First-principles data

GGA-PBEsol predicts that the (001) facet of orthorhombic LaTiO₃ (t_film = 5.5 Å) has a density of states N(E) averaged over approximately EF ± 0.2 eV of 0.539 states/eV per atom.